DFT results

According to PBE+rVV10L, a sheet of MoSe4Ta (+1.2% biaxial strain in its plane) has a work function φ of 5.47 eV.